Calculated properties

compound  space group  functional  average electron effective mass [m₀]
monoclinic ZnAgSO4F  C2/c, no. 15  optB88-vdW  0.47
trigonal Bi2CaSrLi2  P-3m1, no. 164  TASK  0.42